DFT results

an Co atom inserted into amorphous MgSiO₃ (for q = +3, averaged over cells with only the lowest-energy site of each counted) was studied in r2SCAN meta-GGA (remark: this method missed its lab check; a learned potential made the glass), where its distance from Co to its nearest atom equals 1.90 Å.
Within r2SCAN meta-GGA, an added Co atom in borophosphosilicate glass, 3 B + 2 P per 14 Si (for q = +1, averaged over cells with only the lowest-energy site of each counted) (remark: this method missed its lab check; the glass is a bond-switching model) is found to have a distance from Co to its nearest atom of 1.92 Å.